First-principles data

CsLiOsCl6 in P312; r2SCAN+rVV10; site moments (Os) 1.20 μB; site moments (Cl) 0.05 μB